DFT results

DFT (PBEsol) predicts that ScYO3 [C2/m, #12] (remark: doubtful) has a hole mass (harmonic mean over directions) of 1.276 m_e.